Computed values

tetragonal GaNaSiO$_4$ (space group I-4) | hybrid DFT (HSE06) | mean electron mass 0.46 m_e
BaZrSi2O7 (space group C2) | DFT-PBEsol | mean electron mass 2.33 m_e
monoclinic ordered SrS$_{0.8}$Se$_{0.2}$ (space group C2/m) | DFT-PBEsol (remark: doubtful) | mean electron mass 0.39 m_e
monoclinic Ga$_3$Al$_2$P$_3$Se$_3$ (space group Pm) | optB88-vdW | mean electron mass 0.24 m_e
ZrGeO4 (space group Cmmm) | mBJ | mean electron mass 0.50 m_e
monoclinic ZnHgCdTe$_3$ (space group Cm) | DFT-PBEsol (remark: doubtful: the gap is so narrow that the bands may be inverted) | mean electron mass 0.03 m_e
monoclinic ordered LaPtI$_{0.75}$Br$_{0.25}$ (space group Cm) | rVV10 (remark: doubtful) | mean electron mass 1.33 m_e
tetragonal ordered MgGe$_{0.5}$Si$_{0.5}$P$_2$ (space group I-4) | DFT-PBEsol | mean electron mass 0.39 m_e
monoclinic ScAsO$_4$ (scandium arsenate) (space group P2/c) | DFT (r2SCAN) | mean electron mass 0.85 m_e
orthorhombic BeCd$_3$SeTe$_3$ (space group Pmm2) | DFT-PBEsol | mean electron mass 0.09 m_e
trigonal ordered BiSI$_{0.25}$Cl$_{0.75}$ (space group P3m1) | HSE06+D3(BJ) | mean electron mass 0.44 m_e
monoclinic ordered In$_{0.5}$Ga$_{0.5}$PO$_4$ (space group C2) | DFT (LDA) | mean electron mass 0.56 m_e
MgZnSi2O6 (space group I222) | TASK | mean electron mass 0.55 m_e
tetragonal ordered Ba$_{0.5}$Ca$_{0.5}$MoO$_4$ (space group I-4) | vdW-DF2 | mean electron mass 2.54 m_e
In4AlAs5 (space group R3m) | r²SCAN+rVV10+SOC | mean electron mass 0.03 m_e
trigonal ordered Sn$_{0.8}$Si$_{0.2}$S$_{0.8}$Se$_{1.2}$ (space group P3m1) | MGGAC | mean electron mass 0.56 m_e